diffusion of the pair of substitutional Cu and a vacancy on Ta sites along the (0001) twin boundary in WC-type TaN; GGA-PBEsol (remark: not checked against measurements; not relaxed in its magnetic state); defect segregation energy, E_seg, from the TaN bulk to the boundary (negative for attraction): -1.38 eV